Simulation summary

At the r²SCAN level, Ba2BiI (R-3m) shows a Voigt–Reuss–Hill shear modulus of 12.04 GPa, a VRH-averaged elastic modulus E of 30.26 GPa, a C11 of 40.23 GPa, a C12 of 12.79 GPa and a C13 of 14.17 GPa.